Ti4N (Cmmm) by DFT-r2SCAN → calculated band gap 0.00 eV
(001) monoclinic FrCdI<sub>3</sub> surface (#12), 18.2 Å film by DFT-PBEsol → calculated band gap 2.80 eV